Simulation summary

| formula | case | functional | mean separation of the defect's phosphorus atom from 3 neighbouring carbon atoms [Å] | B-P bond distance at the defect site [Å] |
|---|---|---|---|---|
| 4H-SiC | P–B defect pair (PSi–BC), polytype 4H, total charge Q = 0, local symmetry C_3v | RPBE at r²SCAN's lattice | 1.838 | 1.849 |